compound  space group  case  theory  remark  midgap formation energy [eV]
YAM (Y$_{4}$Al$_{2}$O$_{9}$)  -  Er dopant on an Y site (ErY), 4e (0.28, 0.09, 0.81), under optimal growth conditions for forming this defect  r²SCAN with HSE06 band edges  -  0.12
titanium nickel gallium antimonide (Ti$_{2}$Ni$_{2}$GaSb)  I$\bar{4}$2d  C dopant on a Sb site (CSb), growth conditions most conducive to defect formation  r²SCAN with HSE06 band edges  further charges may be stable  4.83
BaSn(PO$_{4}$)$_{2}$  C2/m  Cl dopant on an O site (ClO), Wyckoff position 4i (0.31, 0, 0.88), at the chemical potential limit that most favours the defect  r²SCAN with HSE06 band edges  -  0.89
Ag$_{2}$ZnGeSe$_{4}$  I$\bar{4}$  Ge vacancy (VGe), growth conditions most conducive to defect formation  r²SCAN with HSE06 band edges  further charges may be stable  2.19
magnesium mercury sulfide (Mg$_{3}$HgS$_{4}$)  P$\bar{4}$3m  S interstitial (S$_\text{i}$), growth conditions most conducive to defect formation  r²SCAN with HSE06 band edges  further charges may be stable  1.45
xenotime TbPO$_{4}$  -  interstitial H (H$_\text{i}$), growth conditions most conducive to defect formation  r²SCAN with HSE06 band edges  -  2.19
lutetium yttrium oxide (LuY$_{3}$O$_{6}$)  C2  N dopant on an O site (NO), growth environment most conducive to this defect, lattice site 4c (0.14, 0.38, 0.26)  r²SCAN with HSE06 band edges  further charges may be stable  1.79
stephanite (Ag$_{5}$SbS$_{4}$)  -  S vacancy (VS), Wyckoff 4a (0, 0.03, 0.65), at the chemical potential limit that most favors the defect  r²SCAN with HSE06 band edges  further charges may be stable; From another starting structure this defect rearranged the whole cell, so a lower form exists, its energies are upper limits, and its levels may be wrong  0.93